{"formula": "La6Sb4O12Te3", "sg": "Fd-3m, cubic", "xc": "r²SCAN shifted to the HSE06 gap", "direct absorption at 589 nm [per μm]": 3.9, "efficiency of an ideal solar cell 0.5 μm thick by direct absorption [%]": 18.1}
{"formula": "CaWB4", "sg": "Pbam", "xc": "r2SCAN meta-GGA", "field gradient Vzz (Ca) [×10²¹ V/m²]": 1.55, "field gradient's asymmetry (Ca)": 0.72, "quadrupole coupling size (Ca) [MHz]": 1.53, "highest NQR line (Ca) [MHz]": 0.310, "field gradient Vzz (W) [×10²¹ V/m²]": 24.1, "field gradient's asymmetry (W)": 0.86}
{"formula": "Sr6InCrB6O18", "sg": "R-3, rhombohedral", "xc": "r²SCAN+U shifted to the HSE06 gap", "refractive index at long wavelengths": 1.74, "electronic permittivity": 3.01, "refractive index at 589 nm": 1.75, "birefringence at long wavelengths": 0.020, "birefringence at 589 nm": 0.022, "Abbe number": 60}
{"formula": "MnNiNaTe3", "sg": "P2_1/m, monoclinic", "xc": "r2SCAN meta-GGA", "resistivity times mean free path along worst axis [×10⁻¹⁶ Ω m²]": 110, "spin polarisation of current [%]": 30}
{"formula": "AgCaSeF", "sg": "P4/nmm, tetragonal", "xc": "HSE06 hybrid DFT", "computed least direct gap [eV]": 2.05, "computed band gap with spin-orbit coupling [eV]": 1.96}
{"formula": "Rh3NiLa2As4", "sg": "P-4m2, tetragonal", "xc": "r2SCAN meta-GGA", "interband ε2 (3 eV)": 10, "interband ε2 (5 eV)": 9.3}
{"formula": "Rb2BiPuO6", "sg": "Fm-3m", "xc": "r²SCAN+U", "net moment [μB per atom]": 0.00}
{"formula": "W2Y3N6", "sg": "I4/mmm, tetragonal", "xc": "r2SCAN meta-GGA", "mean Bader basin volume (Y) [Å³]": 13.3, "mean Bader basin volume (W) [Å³]": 11.8, "mean Bader basin volume (N) [Å³]": 13.5}
{"formula": "Rh2BiO5", "sg": "Pnma, orthorhombic", "xc": "r2SCAN meta-GGA", "reflectance (450 nm) [%]": 29, "reflectance (550 nm) [%]": 29, "reflectance (633 nm) [%]": 24, "reflectance (650 nm) [%]": 23}
{"formula": "V2URbO8", "sg": "P-3m1, trigonal", "xc": "r²SCAN+U", "energy above hull [meV/atom]": 14, "density [g/cm³]": 4.04}
{"formula": "CuLa2LiO2S2", "sg": "P-4m2, tetragonal", "xc": "HSE06 hybrid DFT", "computed least direct gap [eV]": 3.33, "computed band gap with spin-orbit coupling [eV]": 3.32}
{"formula": "AlZnCo2", "sg": "Fm-3m, cubic", "xc": "r2SCAN meta-GGA", "unscreened plasma energy of free electrons [eV]": 4.49, "lowest plasmon [eV]": 18.60, "plasmonic quality −ε1/ε2 at 633 nm": 0.29, "sunlight absorbed by an opaque piece [%]": 42, "daylight through a 10 nm film [%]": 33, "mean interband ε2 from 800 to 2500 nm": 33}